Computed values

| formula | case | theory | remark | result |
|---|---|---|---|---|
| amorphous SiO₂ substrate (OH density 4.1/nm²) after the Ru(tmm)(CO)₃ precursor chemisorbs on O-H* without ligand loss to give O-Ru(CO)₃(tmm·H)* | reaction Ru(CO)3(tmm·H)* + H2 → Ru(CO)2(tmm·H)(H2)* + CO, surface cell area 1.45 nm² | ωB97M-V//r²SCAN+rVV10 | not checked against measurements; a lower path may exist; one patch of a glass that a learned potential made; the ligand could probably leave far faster unaided; the slab has a lower form | reaction barrier from the adsorbed state 1.34 eV; apparent barrier (transition state vs. separated reactants) 1.22 eV |
| Si(100)-(2×1), with one Cl on each dimer atom | etch step Cl2(g) → Cl (near the surface, with no covalent bond to it) + Cl (on a further Si), with none of the surface's bonds parted (the first reaction of Cl2 near the Si-Ge back bond of (*Ge)SiCl3; once the site has reacted with 2 Cl2; Ge in place of two of the site's Si neighbours), 1.18 nm² cell | HSE06-D3(BJ)//r²SCAN+rVV10 | r2SCAN+rVV10 missed its lab check on barriers; a higher saddle may lie on the way; another bond may react more easily; includes the strain of a crowded layer | energy barrier from the adsorbed state 1.55 eV; energy of the transition state relative to the isolated reactants 1.33 eV; highest overall barrier between any state and a later state on the energy profile 1.55 eV |